Calculated properties

According to PBEsol, Pb<sub>2</sub>ScBiO<sub>6</sub> (R-3) (+1.5% [0001] uniaxial strain) (remark: doubtful) has a directionally averaged hole effective mass (harmonic mean) of 1.574 m_0.
At the MS-PBEl level, Mg<sub>3</sub>NbAu<sub>4</sub> (P4/mmm) (+2% (001) biaxial strain) shows a ΔE vs. the undeformed cell of 3.691 meV/atom and a mean in-plane stress (negative in compression) of 1.380 GPa.
According to r2SCAN+SOC, KBaMo<sub>6</sub>Te<sub>6</sub> (P-6) has an average DOS within approximately ±0.4 eV of the Fermi level of 0.278 states/eV per atom.
At the AM05 level, In<sub>3</sub>GaAl<sub>2</sub>P<sub>6</sub> (C222) shows a theoretical E<sub>gap</sub> of 1.57 eV.
At the PET-OMAD-S+D3(BJ) (machine-learned potential) level, SnPtS4 (P3m1) (remark: doubtful: it relaxed to a cell whose proportions differ from the given one's by over 8%) shows an elastic stiffness c44 of 20.39 GPa and a VRH Poisson's ratio of 0.280.
According to r2SCAN, Ta<sub>4</sub>Ir<sub>5</sub>As<sub>5</sub> (I-4) has an enthalpy of formation of -0.55 eV atom⁻¹.
At the v2-sregTM level, Mg<sub>3</sub>Y<sub>4</sub>Ga (P4/mmm) (+1.5% (001) biaxial strain) shows an average DOS within approximately ±0.2 eV of the Fermi level of 0.981 states/eV per atom.
At the PET-MAD-S 1.6 (machine-learned potential) level, ScHfSn (P4/nmm) shows an elastic stiffness c44 of 47.14 GPa, a VRH Poisson's ratio of 0.247, an aggregate compressional wave velocity V<sub>P</sub> of 4.167 km/s, a polycrystalline shear wave velocity of 2.415 km/s and a Debye temperature derived from elastic moduli of 278.8 K.
According to HSE06, L10 AuCu (P4/mmm) (-3% biaxial strain in the (100) plane) (remark: doubtful) has a ΔE vs. the undeformed cell of 16.77 meV/atom.
According to optPBE-vdW, Ni2PdCuIn8 (P422) has an average DOS within approximately ±0.4 eV of the Fermi level of 0.475 states/eV per atom.
At the PBEsol level, ordered MgS0.2Se0.2Te0.6 (R3m) shows an enthalpy of formation of -0.98 eV atom⁻¹.
According to PBEsol, KBaP (F-43m) has an enthalpy of formation of -0.69 eV atom⁻¹.
According to HSE06+D3, YbCl<sub>2</sub> (P-3m1) (remark: doubtful: two programs disagree under rVV10) has an average nearest-neighbor distance of 2.710 Å, a cell length c of 5.830 Å and a mean distance d<sub>avg</sub> of the 3 nearest atoms from the Cl site of 2.710 Å.
At the PBEsol+SOC level, MnPtFe<sub>6</sub> (P-6m2) shows an average DOS within approximately ±0.2 eV of the Fermi level of 1.276 states/eV per atom, a maximum atom-resolved spin moment of 3.319 μ_B and a largest magnitude of the atomic orbital moment μ<sub>L</sub> of 0.079 μ_B.
According to HSE06+BSE, Na<sub>4</sub>AlGaF<sub>10</sub> (C2/m) has an exciton binding energy (lowest direct state) of 2.260 eV, a spectral position of the lowest-energy bright exciton of 6.431 eV, a strong-absorption edge at α = 10 × 10⁴ cm⁻¹ of 6.315 eV, a reflectance R at λ = 589 nm of 2.982 % and a 589 nm refractive index of 1.417.
According to PBEsol, CaLuCuS<sub>3</sub> (Cmcm) has a cell volume per atom of 19.2 Å3/atom.